{"compound": "bare W(110)", "system": "surface W atom (bonded to H and 10 W; level with the adsorbate-free surface's top heavy atom) beside intact adsorbed (benzene)(1,3-cyclohexadiene)ruthenium, coverage 0.88 per nm²", "method": "RPBE ΔSCF on r²SCAN+rVV10 geometries", "remark": "its lab check passed, but had no case like this; partly dissociated, with a bond stretched by over 18%", "W 4f7/2 core-level binding energy relative to E_F (calibrated against one experimental peak) [eV]": 31.21, "W 4f7/2 BE shift from the substrate signal [eV]": -0.18}
{"compound": "α-cristobalite SiO2(101) slab with single (Q3) silanols at a coverage of 4.9 nm⁻²", "system": "W atom (in Cl2H2O2W; bonded to 2 O and 2 Cl, and to 2 O of the surface) of the adsorbed product of the step O-WCl3(OH)* + H2O → O-WCl2(OH)2* + HCl (earlier: WCl5 binds at O-H and loses Cl as HCl, then H2O replaces the grafted group's Cl with OH, releasing HCl), adsorption density 0.61 nm⁻²", "method": "PBEsol ΔSCF on r²SCAN+rVV10 geometries", "remark": "its lab check passed, but had no case like this; its calibration, in a metal, may not carry over; the product may have lower forms; about the mean of a spin-split line; less sure for a transition metal in a compound", "BE(W 4f7/2) relative to E_vac of the surface prior to adsorption (single-line experimental calibration) [eV]": 40.58}
{"compound": "structurally distorted (100)-oriented cubic TaN with a bare surface", "system": "W atom (bonded to 4 N, and to N of the surface) of intact adsorbed W(NtBu)2(NMe2)2, adsorption density 0.65 nm⁻²", "method": "RPBE ΔSCF on r²SCAN+rVV10 geometries", "remark": "its lab check passed, but had no case like this; the thin slab distorts; the surface is metastable, as it has a lower form; the slab is probably too thin, so it may be 0.4 eV off; its calibration, in a metal, may not carry over; at best metastable, as a reacted form is lower; a bond of the surface opens; less sure for a transition metal in a compound", "W 4f7/2 core-level binding energy relative to E_F (calibrated against one experimental peak) [eV]": 32.70}
{"compound": "hydroxylated monoclinic ZrO2(-111) surface (4.5 bridging OH/nm²)", "system": "W atom (bonded to 6 C) of intact adsorbed W(CO)6, adsorption density 0.75 nm⁻²", "method": "r²SCAN ΔSCF on r²SCAN+rVV10 geometries", "remark": "its lab check passed, but had no case like this; its calibration, in a metal, may not carry over; less sure for a transition metal in a compound", "BE(W 4f7/2) relative to E_vac of the surface prior to adsorption (single-line experimental calibration) [eV]": 37.48}
{"compound": "orthorhombic Hf0.5Zr0.5O2 sandwiched between W(001) electrodes with 6.0 additional O atoms/nm²", "system": "W atom (bonded to 1 N at 1.93 Å, 1 O at 2.03 Å and 6 W at 2.57 to 3.47 Å; bonded to the added N; in the electrode's outer plane that the polarization points towards) at N on O's site (in the electrode's outer plane that the polarization points towards) in a stack", "method": "PBEsol ΔSCF on r²SCAN geometries", "remark": "atoms' shifts narrowly missed their lab check; one small model of the interface; the stack has a lower, rebuilt form; includes a wider rearrangement of the stack; atoms move off their sites", "W 4f7/2 BE (vs. E_F, calibrated to one measured line) [eV]": 31.38, "W 4f core-level shift relative to the mean binding energy inside the defect-free electrode [eV]": 0.33, "initial-state (IS) core-level shift ΔE_IS of W 4f, with the mean binding energy inside the electrode of the defect-free system taken as zero [eV]": 0.46, "total minus initial-state W 4f core-level shift, both measured from the mean line inside the electrode in the defect-free model [eV]": -0.13}
{"compound": "amine-functionalized monoclinic HfO2(001) bearing 3.8 bridging NH2 and 3.8 bridging OH groups per square nanometer", "system": "W atom (in C6O6W; bonded to 6 C) of reacted W(CO)6 (turned into C6H2NO6W (with NH2 from the slab, on Hf)), adsorption density 0.95 nm⁻²", "method": "PBEsol ΔSCF on r²SCAN+rVV10 geometries", "remark": "its lab check passed, but had no case like this; the surface is metastable, as it has a lower form; its calibration, in a metal, may not carry over; other products may be lower; less sure for a transition metal in a compound", "BE(W 4f7/2) relative to E_vac of the surface prior to adsorption (single-line experimental calibration) [eV]": 35.77}
{"compound": "bare Cu(100)", "system": "W atom (in Cl4W; bonded to 4 Cl, and to 3 Cu of the surface) of the adsorbed product of the step WCl5 → WCl4* + Cl*, coverage 0.99 per nm²", "method": "PBEsol ΔSCF on r²SCAN+rVV10 geometries", "remark": "its lab check passed, but had no case like this; may be in another magnetic state; its calibration, in a metal, may not carry over; the product may have lower forms; less sure for a transition metal in a compound", "W 4f7/2 core-level binding energy relative to E_F (calibrated against one experimental peak) [eV]": 31.67}
{"compound": "clean Pd(111)", "system": "W atom (in Cl4W; bonded to 4 Cl, and to 4 Pd of the surface) of the adsorbed product of the step WCl5 → WCl4* + Cl*, adsorption density 0.95 nm⁻²", "method": "r²SCAN ΔSCF on r²SCAN+rVV10 geometries", "remark": "its lab check passed, but had no case like this; its calibration, in a metal, may not carry over; the product may have lower forms; less sure for a transition metal in a compound", "W 4f7/2 core-level binding energy relative to E_F (calibrated against one experimental peak) [eV]": 32.70}